Calculated properties

At the HSE06 hybrid DFT level, substitutional Ga (GaTi) in alpha-Ti (P6$_{3}$/mmc, no. 194) (1 out of 36) shows an energy of substitution of -1.01 eV.

At the HSE06 hybrid DFT level, a Na substitutional on Ti (NaTi) in cubic Laves phase Co$_{2}$Ti (1 out of 8) (remark: doubtful: it includes the strain energy of another functional's geometry) shows an energy of substitution of 3.04 eV.

According to rVV10, Cl substituting for S (site 1 of 2) in ZrS2 (P63mc) (1 in 16) has an energy of substitution of -0.31 eV.

According to r2SCAN meta-GGA, a Zr substitutional on Nb (ZrNb) in HfNbTa (P3m1, no. 156) (1 out of 9) has an energy of substitution of 0.24 eV.

According to r²SCAN+SOC, a Sc substitutional on Zr (ScZr) in AuGe$_{2}$Zr$_{2}$ (P4/mbm, no. 127) (1 out of 12) (remark: doubtful: it includes the strain energy of another functional's geometry) has an energy of substitution of -0.47 eV.

According to vdW-DF, a Pb substitutional on Bi (PbBi) in BiCa$_{2}$O$_{6}$Sb (R3, no. 146) (1 out of 4) (remark: doubtful: it includes the strain energy of another functional's geometry) has an energy of substitution of 0.82 eV.

According to DFT (PBEsol), an Au substitutional on Pd (AuPd) in Al$_{8}$Pd$_{4}$Sr (C2/m, no. 12) (1 out of 8) has an energy of substitution of 0.83 eV.

At the rVV10 level, a Si substitutional on Sb (SiSb) (next to 4 Se and 2 Te) in Bi$_{4}$Sb$_{2}$Se$_{4}$Te$_{5}$ (P1, no. 1) (1 out of 4) shows an energy of substitution of 0.74 eV.

According to DFT (PBEsol), Ru substituting for Fe (next to 1 Co, 10 Fe and 3 Pd) in Fe6CoPd (R-3m) (1 in 24) has an energy of substitution of 0.82 eV.

At the PET-MAD-S 1.6 (machine-learned potential) level, In substituting for Al (next to 6 Al and 6 V) in V2Al3 (P4/m) (1 in 18) shows an energy of substitution of 1.01 eV.

According to DFT (PBEsol), Sc substituting for Y in SrY2Sn9 (P4/mmm) (1 in 4) has an energy of substitution of 0.66 eV.

According to r²SCAN+rVV10, Fe substituting for Cu in ScCoCuSn (F-43m) (1 in 8) has an energy of substitution of 0.33 eV.

According to HSE06 hybrid DFT, a Fe substitutional on Ni (FeNi) (9-fold site) in Mg$_{3}$Ni$_{4}$Ti (P4/mmm, no. 123) (1 out of 16) (remark: doubtful: it includes the strain energy of another functional's geometry) has an energy of substitution of 1.44 eV.

At the rev-vdW-DF2 level, a Pd substitutional on Pt (PdPt) in LaLiPtSn (F$\bar{4}$3m, no. 216) (1 out of 8) (remark: doubtful: it includes the strain energy of another functional's geometry) shows an energy of substitution of 0.32 eV.

According to SevenNet-0 (machine-learned potential), a Sr substitutional on Y (SrY) in AlN$_{4}$ScY$_{2}$ (C2/m, no. 12) (1 out of 8) has an energy of substitution of 2.58 eV.

At the vdW-DF-cx level, an In substitutional on Mg (InMg) in GaMg (Cmcm, no. 63) (1 out of 12) (remark: doubtful: it includes the strain energy of another functional's geometry) shows an energy of substitution of 0.43 eV.

At the MS0 level, Se substituting for Zn (site 2 of 5) in ZnS (Cm) (1 in 15) (remark: doubtful: it includes the strain energy of another functional's geometry) shows an energy of substitution of 3.63 eV.

According to r2SCAN meta-GGA, Ga substituting for Al in BaZn3Al4 (P4/mmm) (1 in 16) has an energy of substitution of -0.10 eV.

At the rVV10 level, a Mg substitutional on Cu (MgCu) (site 1 of 2) in Cu$_{2}$O$_{4}$SnZn (Pmm2, no. 25) (1 out of 8) (remark: doubtful) shows an energy of substitution of -4.04 eV.

According to r2SCAN meta-GGA, a Sn substitutional on As (SnAs) (site 3 of 3) in AlAs$_{3}$Ga$_{2}$ (Cc, no. 9) (1 out of 24) (remark: doubtful) has an energy of substitution of 2.10 eV.

At the DFT (PBEsol) level, a Rh substitutional on Ir (RhIr) in Al$_{4}$EuIrSi$_{2}$ (P4/mmm, no. 123) (1 out of 4) shows an energy of substitution of 0.07 eV.

At the r2SCAN meta-GGA level, a Si substitutional on Al (SiAl) (next to 1 Al and 3 Te) in Al$_{2}$GaTe$_{3}$ (C2/m, no. 12) (1 out of 12) (remark: doubtful: it includes the strain energy of another functional's geometry) shows an energy of substitution of 2.05 eV.

According to HSE06 hybrid DFT, P substituting for S (site 1 of 7) in In8SeS7 (Pm) (1 in 14) (remark: doubtful: it includes the strain energy of another functional's geometry) has an energy of substitution of 2.42 eV.

According to DFT (PBEsol), a N substitutional on Se (NSe) in Ag$_{3}$BrSe$_{3}$Te (R3m, no. 160) (1 out of 12) has an energy of substitution of 2.35 eV.